First-principles data

## tetragonal HfO2:Sr,Nb (P42/nmc, 6.25% Sr and 12.5% Nb relative to all cations), zero external stress, random alloy modelled by one Hf26Nb4Sr2O64 SQS
HSE06 on r2SCAN+rVV10 geometries results
remark: not checked against measurements; the tetragonal cell is distorted, and is tetragonal only on average
computed band gap (counting any defect levels): 4.76 eV

## polar orthorhombic (Pca21) Hf0.5Zr0.5O2 with Sr on 6.25% of the cation sites and W on 6.25% of the cation sites, stress-free, one quasi-random Hf14Zr14Sr2W2O64 cell, uniform polarization reversal with the polar and spacer layers swapping roles
HSE06 on r2SCAN+rVV10 geometries results
computed band gap (at the transition state): 4.02 eV

## polar orthorhombic (Pca21) Hf0.5Zr0.5O2 with Al on 3.12% of the cation sites, Sc on 3.12% of the cation sites and compensating vacancies on 1.56% of the O sites, stress-free, one quasi-random Hf15Zr15AlScO63 cell, uniform polarization reversal with the polar and spacer layers swapping roles
HSE06 on r2SCAN+rVV10 geometries results
remark: another path to the same state is lower
computed band gap (at the transition state): 5.50 eV

## CuInP2S6-type CuInP2Se6 monolayer, biaxial strain ε = +2%, optimized from a polar starting geometry, P↑
HSE06 on r2SCAN+rVV10 geometries results
remark: not checked against measurements
computed band gap: 1.85 eV

## Bi/K co-doped perovskite BaZrO3 (1 Bi_Ba + 1 K_Ba per 8 f.u.), min-energy config. found, stress = 0, SG Pm
HSE06 on r2SCAN+rVV10 geometries results
remark: not checked against measurements
computed band gap: 4.80 eV

## Ca-Hf co-doped wurtzite AlN with 8.33% Ca and 8.33% Hf on the cation sites, (0001) film under 0% biaxial strain, one quasirandom Al40Ca4Hf4N48 supercell, lowest of the unconstrained polarization-reversal paths found, 48 f.u. reversed
HSE06 on r2SCAN+rVV10 geometries results
computed band gap (at the transition state): 3.94 eV

## layered hexagonal Al0.75Sc0.25N co-doped with 4.17 cat% Ca and 4.17 cat% Hf, held flat, zero external stress, random alloy modelled by one Al32Sc12Hf2Ca2N48 SQS
LDA results
remark: the same calculation in HSE06 missed its lab check
computed band gap (counting any defect levels): 1.59 eV

## bilayer of H-WSTe (S-W-Te from the bottom) on H-WSTe (Te-W-S from the bottom) in AbA CbC stacking, anion positions in capital letters, lowest atomic plane first
optB86b-vdW results
remark: not checked against measurements
computed band gap: 0.43 eV

## layered hexagonal (held flat) GaN with Mg on 37.5% of the cation sites and W on 12.5% of the cation sites, stress-free, one quasi-random Ga24Mg18W6N48 cell
PBEsol results
remark: the same calculation in HSE06 missed its lab check; an electronic state is unsure
computed band gap (counting any defect levels): 0.04 eV

## tetragonal (P42/nmc) HfO2 with Ba on 3.12% of the cation sites and W on 3.12% of the cation sites, stress-free, one quasi-random Hf30BaWO64 cell
HSE06 on r2SCAN+rVV10 geometries results
remark: not checked against measurements; the tetragonal cell is distorted, and is tetragonal only on average
computed band gap (counting any defect levels): 4.31 eV

## layered hexagonal GaN co-doped with 25 cat% Mg and 8.33 cat% Mo, held flat, zero external stress, random alloy modelled by one Ga32Mg12Mo4N48 SQS
HSE06 on r2SCAN+rVV10 geometries results
remark: this method missed its lab check; an electronic state is unsure; a structure has almost no gap, so the k-mesh may be too coarse
computed band gap (counting any defect levels): 0.50 eV

## tetragonal ZrO2:Si,Sn (P42/nmc, 6.25% Si and 6.25% Sn relative to all cations), zero external stress, random alloy modelled by one Zr28Si2Sn2O64 SQS
PBEsol results
remark: not checked against measurements
computed band gap (counting any defect levels): 3.51 eV

## Ga-doped antipolar orthorhombic Pbca ZrO2 with 6.25% Ga on the cation sites and 1.56% charge-compensating O vacancies on the O sites, film constrained in plane to the (001) net of the polar phase, biaxially strained by -2%, own lowest-energy orientation, alloy modeled by one Zr30Ga2O63 SQS
r2SCAN results
remark: not checked against measurements
computed band gap (counting any defect levels): 4.10 eV

## cation-anion co-doped ZrO2 (Ta on 6.25% of metal sites, N on 3.12% of anion sites) in the antipolar orthorhombic Pbca phase, zero external stress, random alloy modelled by one Zr30Ta2O62N2 SQS
HSE06 on r2SCAN+rVV10 geometries results
remark: not checked against measurements
computed band gap (counting any defect levels): 4.79 eV

## HfO2 (Pbcn, SG 60) with tin at 6.25% of cation sites, film constrained in plane to the (111) net of the polar phase, biaxially strained by +2%, own lowest-energy orientation, alloy modeled by one Hf30Sn2O64 SQS
HSE06 on r2SCAN+rVV10 geometries results
remark: not checked against measurements
computed band gap (counting any defect levels): 6.15 eV

## zinc blende GaN with Sr on 12.5% of the cation sites and Ge on 12.5% of the cation sites, stress-free, one quasi-random Ga36Sr6Ge6N48 cell
PBEsol results
remark: the same calculation in HSE06 missed its lab check
computed band gap (counting any defect levels): 0.61 eV